acidic hydrolysis of the SiC or SiCO cluster model Si(CH2SiH3)2(OH)-CH2SiH3 at its Si–C bond by H3O⁺ in the aqueous phase, reactants plus 3 explicit H2O, etchant conc. 1 M, dissociative mechanism
functional: ωB97M-V/C-PCM//B3LYP-D4
remark: this method missed its lab check; in ωB97M-V/SMD it lies below a neighboring minimum, so is no barrier from that side; probably too high, as the hydronium must stay beside the bond
free energy of the second transition state (Si–C bond breaking and hydrogen transfer) relative to the isolated reactants at 25 °C: 127.8 kJ mol⁻¹
TS3 free energy referenced to the free reactants (H transfer, 25 °C): 112.8 kJ mol⁻¹

acidic hydrolysis of the SiC or SiCO cluster model Si(CH2SiH3)2F-CH2SiH3 at its Si–C bond by H3O⁺ in the aqueous phase, reactants plus 3 explicit H2O, etchant conc. 1 M, direct non-adduct route
functional: ωB97M-V/SMD//B3LYP-D4
remark: this method missed its lab check; no saddle was found, so a constrained structure stands in for it; probably too high, as the hydronium must stay beside the bond
Gibbs energy of the second transition state relative to the separated reactants (Si-O forms, Si-C breaks and H transfer, 25 °C): 164.6 kJ/mol

aqueous Ga–P oxidation reaction between Br2 and the GaCl2(H2O)–PH2 molecular cluster model of GaP, 3 extra explicit H2O, [etchant] = 1 M, multistep oxidation pathway
functional: PBE0-D3(BJ)/SMD//B3LYP-D4
remark: this method missed its lab check; in ωB97M-V/SMD it lies below a neighboring minimum, so is no barrier from that side; includes the metal's uptake of water; the metal may hold too few waters
Gibbs energy of the Ga–P cleavage transition state (TS2) at 25 °C measured from the reactants at infinite separation: -147.0 kJ mol⁻¹

Si–O bond-breaking step in the wet etching of SiO2 (modeled by the Si(OSiH3)2F-OSiH3 cluster) by aqueous HF with acetic acid, with 3 extra water molecules treated explicitly, 1 mol L⁻¹ preassembled etchant, via an associative pathway
functional: r2SCAN-D4/SMD//B3LYP-D4
remark: this method missed its lab check; in ωB97M-V/SMD it lies below a neighboring minimum, so is no barrier from that side
Gibbs free energy change from the isolated reactants to the second transition state (hydrogen transfer) at 25 °C: 31.7 kJ mol⁻¹
free energy of the third transition state (Si-O bond breaking) with respect to the isolated reactants at 25 °C: 42.1 kJ mol⁻¹

aqueous cleavage of the Si-O bond of Si(OH)2-O in the ring Si(OH)2O(Si(OH)2O)3 (a cluster model of SiO2) by water, associative reaction in pure water with 3 more waters included explicitly
functional: PBE0-D3(BJ)/SMD//B3LYP-D4
remark: this method missed its lab check; in ωB97M-V/SMD it lies below a neighboring minimum, so is no barrier from that side
Gibbs free energy change from the isolated reactants to the second transition state (hydrogen transfer) at 25 °C: 62.7 kJ mol⁻¹
free energy of the Si–O bond-breaking transition state TS4 relative to the isolated reactants at 25 °C: 61.7 kJ mol⁻¹

aqueous cleavage of the Si-F bond of Si(OH)3-F by water (helped by F⁻), extra explicit waters: 3, etchant: 1 M, mechanism: associative
functional: DLPNO-CCSD(T)/CBS//B3LYP-D4 plus ωB97M-V/SMD solvation
remark: this method missed its lab check; the vibrations don't confirm a saddle
Gibbs free energy change from the isolated reactants to the second transition state (hydrogen transfer) at 25 °C: 36.7 kJ mol⁻¹

H2PO4⁻-assisted hydrolysis of the Si–N bond in Si(OH)3-NHSiH3 (a silicon nitride cluster model) in aqueous solution, extra explicit waters: 3, etchant: 1 M, mechanism: associative
functional: PBE0-D3(BJ)/SMD//B3LYP-D4
remark: this method missed its lab check; in ωB97M-V/SMD it lies below a neighboring minimum, so is no barrier from that side
Gibbs free energy change from the isolated reactants to the second transition state (hydrogen transfer) at 25 °C: 27.6 kJ mol⁻¹

the aqueous cleavage of the Si-N bond of Si(OH)3-NH2 (a cluster model of silicon nitride) by water (helped by NH3), 3 further explicit waters, etchant at 1 mol/L, associative path
functional: ωB97M-V/SMD//B3LYP-D4
remark: this method missed its lab check; in ωB97M-V/SMD it lies below a neighboring minimum, so is no barrier from that side
Gibbs free energy change from the isolated reactants to the second transition state (hydrogen transfer) at 25 °C: 12.1 kJ mol⁻¹

the aqueous cleavage of the B-O bond of B(OH)2-OSi(OH)3 (a cluster model of borosilicate glass) by acid hydrolysis with H3O⁺, no further explicit waters, etchant at 1 mol/L, associative path
functional: r2SCAN-D4/SMD//B3LYP-D4
remark: this method missed its lab check; in ωB97M-V/SMD it lies below a neighboring minimum, so is no barrier from that side; with so few waters the separated reactants lie too high, so the etchant seems too reactive
Gibbs energy of the B–O cleavage transition state (TS2) at 25 °C measured from the reactants at infinite separation: 50.0 kJ mol⁻¹

HF-assisted hydrolysis of the Si–N bond in the silicon nitride cluster model Si(NHSiH3)3-NH2 in aqueous solution, extra explicit waters: 3, etchant: 1 M, mechanism: associative
functional: LC-ωPBE-D3(BJ)/SMD//B3LYP-D4
remark: this method missed its lab check; in ωB97M-V/SMD it lies below a neighboring minimum, so is no barrier from that side
Gibbs energy of the Si–N cleavage transition state (TS2) at 25 °C measured from the reactants at infinite separation: 14.2 kJ mol⁻¹

aqueous cleavage of the Si-Si bond of SiH3-SiH3 (a cluster model of silicon) by F⁻ with NH4⁺, with 3 extra water molecules treated explicitly, 1 mol L⁻¹ preassembled etchant, via an associative pathway
functional: r2SCAN-D4/SMD//B3LYP-D4
remark: this method missed its lab check; no saddle was found, so a constrained structure stands in for it
Gibbs free energy of TS2 (Si–Si bond cleavage) relative to the separated reactants at 25 °C: 94.3 kJ mol⁻¹
ΔG‡ for Si-O bond formation via TS3 measured from the separated reactants at 25 °C: 101.3 kJ mol⁻¹

breaking of the Si–O bond by aqueous HF plus H3O⁺ in a Si(NH2)3-OSiH3 cluster representing silicon oxynitride, with 3 extra water molecules treated explicitly, 1 mol L⁻¹ preassembled etchant, via an associative pathway
functional: ωB97M-V/C-PCM//B3LYP-D4
remark: this method missed its lab check; in ωB97M-V/SMD it lies below a neighboring minimum, so is no barrier from that side
G(TS2, 2 H transfers) − G(separated reactants) at 25 °C: -72.3 kJ mol⁻¹
Gibbs free energy change at 25 °C from the separated reactants to transition state 4 (H-transfer step): -94.1 kJ mol⁻¹

the aqueous cleavage of the Si-N bond of Si(NH2)F2-N(SiH3)2 (a cluster model of silicon nitride) by H3PO4, 3 further explicit waters, etchant at 1 mol/L, associative path
functional: ωB97M-V/C-PCM//B3LYP-D4
remark: this method missed its lab check; in ωB97M-V/SMD it lies below a neighboring minimum, so is no barrier from that side
G(TS2, 2 H transfers) − G(separated reactants) at 25 °C: 24.8 kJ mol⁻¹

aqueous Ga–As oxidation reaction between Br2 and the Ga(OH)2(H2O)–AsH2 molecular cluster model of GaAs, 3 extra explicit H2O, [etchant] = 1 M, multistep oxidation pathway
functional: ωB97M-V/SMD//B3LYP-D4
remark: this method missed its lab check; no saddle was found, so a constrained structure stands in for it; in ωB97M-V/SMD it lies below a neighboring minimum, so is no barrier from that side; includes the metal's uptake of water; the metal may hold too few waters
Gibbs free energy of TS2 (As–Br bond formation) relative to the separated reactants at 25 °C: -140.0 kJ mol⁻¹

H2PO4⁻-assisted hydrolysis of the Si–N bond in Si(NH2)3-N(SiH3)2 (a silicon nitride cluster model) in aqueous solution, extra explicit waters: 3, etchant: 1 M, mechanism: associative
functional: LC-ωPBE-D3(BJ)/SMD//B3LYP-D4
remark: this method missed its lab check; in ωB97M-V/SMD it lies below a neighboring minimum, so is no barrier from that side
Gibbs free energy change from the isolated reactants to the second transition state (hydrogen transfer) at 25 °C: 0.2 kJ mol⁻¹

HF2⁻ attack on the phosphosilicate glass (PSG) model cluster PO(OH)2-OPO(OH)2 in water with rupture of the P–O bond, extra explicit waters: 3, etchant: 1 M, mechanism: associative
functional: PBE0-D3(BJ)/SMD//B3LYP-D4
remark: this method missed its lab check; in ωB97M-V/SMD it lies below a neighboring minimum, so is no barrier from that side
Gibbs free energy change from the isolated reactants to the second transition state (hydrogen transfer) at 25 °C: 2.6 kJ mol⁻¹